At the r2SCAN level, Zr-doped InGaZnO₄ (R3m, 6.25% of Zn sites, 7.7×10²⁰ cm⁻³) (layered Ga/Zn ordering, periodically repeated neutral impurities, r2SCAN lattice of the pure host crystal, spin-orbit coupling not included) (remark: the same calculation in HSE06 missed its lab check) shows a rigid-band blue shift of the absorption edge of the undoped host at the same electron density of 1.439 eV, a rigid-band conductivity effective mass of the pure host at the same free-electron density of 0.498 m_e and a bare plasma energy for the same number of electrons in the rigid bands of the undoped host of 2.06 eV. At the r2SCAN level, LiAg₂Al intermetallic (space group Fm3̄m) (relaxed using the r2SCAN functional) shows a product of bulk resistivity and electron mean free path, ρ₀λ, for constant mean free path of 8.76 ×10⁻¹⁶ Ω m². According to scalar-relativistic MP2, an isolated Zn⁰–Rh⁰ atom pair (lowest-energy state found, with respect to the isolated atoms) (remark: not checked against measurements; less sure, as one determinant describes the pair poorly) has an interaction energy at a separation of 1.2 Å of 54.53 eV. According to r²SCAN+rVV10, the reaction Si2H6(g) → Si2H5* + H* (dissociative adsorption; Si2H5 goes to the Ge rest atom and H to the Ge adatom) at an adatom and the nearest rest atom (bare Ge and bare Ge) on clean (111) surface of germanium in its 2×2 adatom reconstruction (1.66 nm² simulation cell) has a d(Si–Ge) at the TS (bond formed) of 2.66 Å, a d(H–Ge) at the TS (bond formed) of 1.93 Å, a R(Si-H) in the transition-state geometry, bond broken of 1.74 Å and a lower bound on the magnitude of the imaginary frequency at the transition state of 271 1/cm. At the ωB97X-D3(BJ) level, gaseous SnMe2(NH2)2 (name: diamidodimethyltin) shows a Hirshfeld atomic charge of Sn of 0.60 e, a Hirshfeld fragment charge per coordinated methyl group of -0.09 e and a net Hirshfeld charge per NH₂ group of -0.21 e. According to HISS, the (Au(Si) + Fᵢ) complex in Si (total magnetization (μB): 2 for q = 0, 1 for q = -1) (remark: it has rearranged away from the named sites; the spin is unsure) has a mass-weighted structural difference ΔQ = (Σ m_i ΔR_i²)^½ between charge states 0 and -1 of 7.37 amu^½ Å and a maximum atomic displacement between charge states 0 and -1 of 0.81 Å. At the rev-vdW-DF2//r²SCAN+rVV10 level, the reaction C2F3O2* + H* → CF3COOH at a full inhibitor layer of CF3COOH (bound by CF3COOH + OH* → C2O2F3* + H2O; 3.4 per nm²) on a-SiO₂ with a surface OH coverage of 4.1 per nm² (1.45 nm² periodic slab model) (remark: r2SCAN+rVV10 missed its lab check on layers' densities and losses; a lower path may exist; one patch of a glass that a learned potential made; the products lie above the transition state; the slab has a lower form) shows an E_a of 0.48 eV. At the r²SCAN+rVV10 level, Ca-doped polar orthorhombic ZrO₂ (Pca2₁) with Ca on 3.12% of cation sites and charge-compensating vacancies on 1.56% of O sites ((001) layer under equibiaxial strain of +2%, one Zr₃₁CaO₆₃ special quasi-random cell, domain-wall-free switching with interchange of spacer and polar sublayers) shows a mean anion–cation relative displacement of 0.492 Å and a Z* of an anion averaged over its travel of -1.89 e. According to PBEsol, interstitial B segregated to the B20 CoSi(001)/TiN(111) interface with Ti termination of the TiN (solute coverage 1 atom per 1.15 nm², 6:15 coincidence cell, 0° rotation, TiN strained 1.5% and -2.4%) (remark: the same calculation in r2SCAN missed its lab check; an idealized interface, with no sites tried inside the TiN; the interface was relaxed in a higher electronic state; the conductor would break within itself first) has a Rice-Wang change in work of separation per solute atom, solute on the CoSi fracture surface (negative if embrittling) of 0.72 eV. At the r²SCAN on HSE06 geometries level, the point defect Sb(Al) in α-Al₂O₃ (charge +1, spin 1/2, about C3 symmetry, nucleus: Sb with 6 O at 2.03 to 2.11 Å, part of the defect and with the most spin) (remark: this charge is never the stable one) shows a ¹²¹Sb NQCC of 11.2 MHz and a Voronoi atomic spin population ρ of 0.335 electrons. At the rev-vdW-DF2//r²SCAN+rVV10 level, the reaction Hf* + 4 Cl* + H(Me2amd)(g) → Hf vacancy + HfCl3(Me2amd)(g) + HCl(g) (Me2amd = N,N'-dimethylacetamidinate) at a top Hf atom (originally bonded to 4 O and 3 Cl) on chlorinated monoclinic HfO2(-111), with 9.2 Cl per nm² (1.31 nm² cell) (remark: r2SCAN+rVV10 missed its lab check on which materials etch; includes the strain of a crowded layer; may include a rearrangement of the surface) shows a ΔE_rxn per atom removed (overall reaction) of 0.76 eV. At the harmonic transition-state theory on RPBE//rev-vdW-DF2 level, CH₂CHC* dissociation to CHCHC* and H* on NiSi(010) with mixed Ni/Si termination (indexed with b < a < c) shows a log10 k_fwd (s⁻¹) at 200 °C of -0.8, a log10 k_fwd (s⁻¹) at 300 °C of 1.6, a log10 k_fwd (s⁻¹) at 400 °C of 3.4 and a log10 of the reverse rate constant in s⁻¹ at 300 °C, per site at unit coverages of 3.1.